r²SCAN+SOC predicts that the (010) surface of NbWMo4 (Cmm2) (8.9 Å film) has a N(E) within ~0.2 eV of EF of 0.780 states/eV per atom.
r2SCAN gives the (010) surface of Mo3GeSi5 (Imm2) (14.4 Å film) a N(E) within ~0.2 eV of EF of 0.404 states/eV per atom.
HSE06 predicts that cubic BiNiZr(110) (F-43m) (11.0 Å slab) has a N(E) within ~0.2 eV of EF of 0.373 states/eV per atom.
r2SCAN gives the (11-20) surface of Ir2CoPt (R3m) (6.7 Å film) a N(E) within ~0.2 eV of EF of 1.018 states/eV per atom, a spin polarisation of the electronic states near the Fermi level of -14.33 % and a maximum spin magnetic moment on a single atom of 2.217 Bohr magnetons.
MVS gives MgLaPd2Al (P4/nmm) a N(E) within ~0.2 eV of EF of 0.619 states/eV per atom.
HSE06 gives tetragonal Ru4NbY3(110) (P4/mmm) (9.3 Å slab) a N(E) within ~0.2 eV of EF of 0.517 states/eV per atom.
r2SCAN gives tetragonal Pt2Co(110) (I4_1/amd) (5.4 Å slab) a N(E) within ~0.2 eV of EF of 0.907 states/eV per atom, a spin polarisation of the electronic states near the Fermi level of -36.02 % and a maximum spin magnetic moment on a single atom of 2.338 Bohr magnetons.
PBEsol predicts that a film with its surfaces parallel to the (100) planes of RhRu5Ta6 (thickness ≈ 12 Å, indexed as {110} in the underlying tetragonal cell, Fe substituted for the outermost Ru) has a N(E) within ~0.2 eV of EF of 0.968 states/eV per atom, a spin polarisation of the electronic states near the Fermi level of -8.03 % and a maximum spin magnetic moment on a single atom of 1.126 Bohr magnetons.